DFT results

Task: estimate the r2SCAN+rVV10 result for amorphous Si25.3Ca13.1O57.3N4.3 (remark: a learned potential made the glass; this method failed its lab check; its conductivities tend to be low).
Answer: harmonic Allen-Feldman heat conductivity at 300 K 0.827 W/(m K) and thermal diffusivity (300 K) 0.428 mm²/s

Task: estimate the r2SCAN+rVV10 result for amorphous germanium-antimony-selenium (20 at.% Ge, 26 at.% Sb and 54 at.% Se) (remark: a learned potential made the glass; this method failed its lab check; its conductivities tend to be low).
Answer: harmonic Allen-Feldman heat conductivity at 300 K 0.158 W/(m K) and thermal diffusivity (300 K) 0.118 mm²/s

Task: estimate the r2SCAN+rVV10 result for amorphous Si74Mg18La8 oxynitride with 27% N (remark: a learned potential made the glass; this method failed its lab check; its conductivities tend to be low).
Answer: harmonic Allen-Feldman heat conductivity at 300 K 0.961 W/(m K) and thermal diffusivity (300 K) 0.474 mm²/s

Q: What does r2SCAN+rVV10 give for melt-quenched amorphous In0.63Sn0.23Si0.08W0.06O1.745 (remark: a learned potential made the glass; this method failed its lab check; its conductivities tend to be low)?
A: The harmonic Allen-Feldman heat conductivity at 300 K is 0.704 W/(m K) and the thermal diffusivity (300 K) is 0.296 mm²/s.